Simulation summary

[HSE06-D3(BJ)//r2SCAN+rVV10] amorphous SiO2 with 4.1 OH per nm², reaction O-H* + acetone → O-(acetone·H)*, 1.45 nm² cell (remark: r2SCAN+rVV10 missed its lab check on barriers; one patch of a glass that a learned potential made; the slab has a lower form): activation barrier (from the adsorbed state) = 1.61 eV, transition-state energy (relative to the separated reactants) = 0.40 eV
[r2SCAN+rVV10] otherwise clean Si(001)-2×1, strained by +1.5% in its plane, reaction PH2* → PH* + H* (decomposition of an adsorbed fragment; the group's H moves to a surface Si atom that is two bonds from its site, and its P atom bonds to a surface Si atom that is bonded to its site) at the two atoms of one dimer (Si-PH2 and Si-H), 2.44 nm² cell (remark: this method missed its lab check on barriers; a bare dimer is flat rather than buckled in some state; a spin crossing wasn't calculated; on this stretched face a flat dimer may be lower): activation barrier = 0.85 eV, reverse barrier = 1.11 eV